Calculated properties

At the optB88-vdW//rev-vdW-DF2 level, the reaction RhCp(CO)2* → Rh(cyclo[CCHCHCHCH])(CO)2* + H* on Rh(211) precovered with 7.9 O per nm² (1.78 nm² cell) (remark: the same calculation in rev-vdW-DF2 missed its lab check on clean surfaces' barriers; the layer rearranges into a higher form than its reference, and a lower one may exist; the clean surface was searched harder than the layer) shows a TS energy shift, covered minus clean surface, gas-referenced of 2.84 eV.
At the RPBE//rev-vdW-DF2 level, the reaction Ru(Me-amd)2(CO)2* → Ru(Me-amd)(CO)2* + Me-amd* on Ru(10-15) precovered with 23.6 B per nm² (1.69 nm² cell, Me-amd: N,N'-dimethylacetamidinate) (remark: the search may have missed a lower arrangement of the layer; the barrier may be too low, as DFT didn't follow the whole path; it binds differently on the clean surface; the clean surface's cell may differ in width) shows a TS energy shift, covered minus clean surface, gas-referenced of 2.35 eV.
According to r2SCAN+rVV10//rev-vdW-DF2, the reaction Ti(N(CH3)2)2Cl2* → Ti(N(CH3)2)2Cl* + Cl* on Si-terminated C54-TiSi2(111) precovered with 3.7 N(CH3)2 per nm² (1.36 nm² cell) (remark: the same calculation in rev-vdW-DF2 missed its lab check on clean surfaces' barriers; the saddle has no imaginary mode on a rigid slab; the surface itself rearranges; the layer rearranges into a higher form than its reference, and a lower one may exist; it binds differently on the clean surface) has a TS energy shift, covered minus clean surface, gas-referenced of 2.23 eV.
At the r2SCAN+rVV10//rev-vdW-DF2 level, the reaction SiH3N(CH3)2* → N(CH3)2* + SiH3* on Si-terminated IrSi(011) (axes b < a < c) precovered with 7.6 Cl per nm² (1.57 nm² cell) (remark: the same calculation in rev-vdW-DF2 missed its lab check on clean surfaces' barriers; the layer rearranges into a higher form than its reference, and a lower one may exist; it binds differently on the clean surface; the clean surface's value is doubtful) shows a TS energy shift, covered minus clean surface, gas-referenced of 3.10 eV.
According to rev-vdW-DF2, the reaction (CH3)3CNH2* → CH3C(CH2)(CH3)NH2* + H* on Mo(110) precovered with 1.1 PhMe per nm² (1.75 nm² cell) (remark: this method missed its lab check on clean surfaces' barriers; the clean surface's cell may differ in width) has a TS energy shift, covered minus clean surface, gas-referenced of 0.18 eV.
According to optB88-vdW//rev-vdW-DF2, Si₂H₆* → SiH₃SiH₂* + H* on Si-terminated NbSi₂(101̄2) with 13.7 Si/nm² preadsorbed (1.53 nm² cell) (remark: the same calculation in rev-vdW-DF2 missed its lab check on clean surfaces' barriers; the layer has a lower arrangement that the search missed; it binds differently on the clean surface) has a TS energy shift, covered minus clean surface, gas-referenced of 1.01 eV.
According to RPBE//rev-vdW-DF2, the reaction CoCp(CO)2* → Co(CO)2* + (Cp)* on Si-terminated CoSi2(111) precovered with 16.1 Si per nm² (1.49 nm² cell) (remark: DFT didn't follow the whole path; the clean surface's value is doubtful; it binds differently on the clean surface) has a TS energy shift, covered minus clean surface, gas-referenced of -0.03 eV.
According to RPBE//rev-vdW-DF2, the reaction Ir(MeCp)(cod)* → Ir(cod)* + (MeCp)* on Ir(211) precovered with 7.7 O per nm² (1.82 nm² cell, cod: 1,5-cyclooctadiene) (remark: it binds differently on the clean surface) has a TS energy shift, covered minus clean surface, gas-referenced of 2.62 eV.
At the r2SCAN+rVV10//rev-vdW-DF2 level, the reaction Pt(CH3)3(Cp)* → Pt(CH3)3* + (Cp)* on Si-terminated PtSi(011) (axes b < a < c) precovered with 3.8 N(CH3)2 per nm² (1.58 nm² cell) (remark: the same calculation in rev-vdW-DF2 missed its lab check on clean surfaces' barriers; the clean surface's value is doubtful; DFT didn't follow the whole path; it binds differently on the clean surface) shows a TS energy shift, covered minus clean surface, gas-referenced of 0.72 eV.
At the r2SCAN+rVV10//rev-vdW-DF2 level, SiH₂I₂* → SiH₂I* + I* on Si-terminated TaSi₂(101̄2) with 11.8 Si/nm² preadsorbed (1.53 nm² cell) (remark: the same calculation in rev-vdW-DF2 missed its lab check on clean surfaces' barriers; it binds differently on the clean surface) shows a TS energy shift, covered minus clean surface, gas-referenced of 0.76 eV.
According to RPBE//rev-vdW-DF2, the reaction Si3H8* → SiH3SiH2* + SiH3* on Ni/Si-terminated NiSi(111) precovered with 1.9 dmap per nm² (1.54 nm² cell, dmap: 1-dimethylamino-2-propoxide) (remark: the layer has a lower arrangement that the search missed; getting through the layer probably has a higher barrier; only an estimate, as no saddle converged; the clean surface's cell may differ in width) has a TS energy shift, covered minus clean surface, gas-referenced of 0.51 eV.
According to optB88-vdW//rev-vdW-DF2, W(CH₃)₆_ads + H_ads → W(CH₃)₅_ads + CH₄_ads on the Si-terminated tetragonal WSi₂(112) surface pre-covered by 7.2 hydrogen atoms per square nanometre (1.24 nm² cell) (remark: the same calculation in rev-vdW-DF2 missed its lab check on clean surfaces' barriers) has a TS energy shift, covered minus clean surface, gas-referenced of -0.28 eV.
At the optB88-vdW//rev-vdW-DF2 level, the dissociation of adsorbed Si₃H₈ into adsorbed SiH₃SiH₂ and SiH₃ on the Co/Si-terminated CoSi(100) surface bearing 2.6 acetylacetonate (acac) per nm² (1.56 nm² cell, acac: acetylacetonate) (remark: the same calculation in rev-vdW-DF2 missed its lab check on clean surfaces' barriers; the clean surface's cell may differ in width) shows a TS energy shift, covered minus clean surface, gas-referenced of 2.40 eV.
According to r2SCAN+rVV10//rev-vdW-DF2, MoO₂Br₂_ads + H_ads → MoO₂Br_ads + HBr_ads on the Si-terminated tetragonal MoSi₂(112) surface pre-covered by 7.3 hydrogen atoms per square nanometre (1.24 nm² cell) (remark: the same calculation in rev-vdW-DF2 missed its lab check on clean surfaces' barriers; the surface itself rearranges; the layer rearranges into a higher form than its reference, and a lower one may exist; the clean surface's value is doubtful) has a TS energy shift, covered minus clean surface, gas-referenced of 0.41 eV.
At the r2SCAN+rVV10//rev-vdW-DF2 level, the reaction Al(CH3CH(CH2)CH3)3* → Al(CH3CH(CH2)CH3)2* + CH3CH(CH2)CH3* on Al/Ni-terminated NiAl(110) precovered with 3.0 (EtCp) per nm² (1.64 nm² cell) (remark: the same calculation in rev-vdW-DF2 missed its lab check on clean surfaces' barriers; only an estimate, as no saddle converged; it binds differently on the clean surface) shows a TS energy shift, covered minus clean surface, gas-referenced of 3.42 eV.
At the RPBE//rev-vdW-DF2 level, Ta(CH₃)₃Cl₂* → Ta(CH₃)₃Cl* + Cl* on Al-terminated Al₃Ta(110) with 17.2 Al/nm² preadsorbed (1.4 nm² cell) (remark: it binds differently on the clean surface) shows a TS energy shift, covered minus clean surface, gas-referenced of 0.18 eV.
According to rev-vdW-DF2, the reaction Cu(P(CH3)3)(acac)* → Cu(P(CH3)3)* + acac* on Al-terminated θ-CuAl2(001) precovered with 15.9 Al per nm² (1.83 nm² cell, acac: acetylacetonate) (remark: this method missed its lab check on clean surfaces' barriers; the saddle has no imaginary mode on a rigid slab; it binds differently on the clean surface; the clean surface's value is doubtful) has a TS energy shift, covered minus clean surface, gas-referenced of 0.78 eV.
At the RPBE//rev-vdW-DF2 level, the surface reaction Si₂Cl₆* → SiCl₂SiCl₃* + Cl* over Si-terminated Mo₃Si(110) with a preadsorbed Cl density of 7.4 per nm² (1.35 nm² cell) (remark: the barrier may be too high, as the path starts above the reactants' lowest state; the layer rearranges into a higher form than its reference, and a lower one may exist; it binds differently on the clean surface; the clean surface's value is doubtful) shows a TS energy shift, covered minus clean surface, gas-referenced of 2.95 eV.
At the RPBE//rev-vdW-DF2 level, the elementary step Al(CH₃)₂Cl* → Al(CH₃)Cl* + CH₃* over the Al termination of RuAl(100) in the presence of preadsorbed fluorine (13.0 atoms/nm²) (1.07 nm² cell) (remark: the barrier may be too high, as the path starts above the reactants' lowest state; the surface itself rearranges; the layer rearranges into a higher form than its reference, and a lower one may exist; it binds differently on the clean surface) shows a TS energy shift, covered minus clean surface, gas-referenced of 0.66 eV.
At the r2SCAN+rVV10//rev-vdW-DF2 level, the reaction Al(N(CH3)2)3* → Al(N(CH3)2)2* + N(CH3)2* on Al/Sc-terminated Al3Sc(111) precovered with 5.4 I per nm² (2.03 nm² cell) (remark: the same calculation in rev-vdW-DF2 missed its lab check on clean surfaces' barriers; it binds differently on the clean surface) shows a TS energy shift, covered minus clean surface, gas-referenced of 1.82 eV.
At the RPBE//rev-vdW-DF2 level, the reaction AlI3* → AlI2* + I* on Al/Ir-terminated IrAl(110) precovered with 15.6 Ir per nm² (1.02 nm² cell) (remark: the clean surface's value is doubtful) shows a TS energy shift, covered minus clean surface, gas-referenced of 0.27 eV.
According to r2SCAN+rVV10//rev-vdW-DF2, the reaction Rh(CH2CHCH2)* → Rh* + CH2CHCH2* on Si-terminated MnP-type RhSi(011) (axes b < a < c) precovered with 15.2 Si per nm² (1.58 nm² cell) (remark: the same calculation in rev-vdW-DF2 missed its lab check on clean surfaces' barriers; the saddle has no imaginary mode on a rigid slab; the surface itself rearranges; the clean surface's value is doubtful) has a TS energy shift, covered minus clean surface, gas-referenced of -1.17 eV.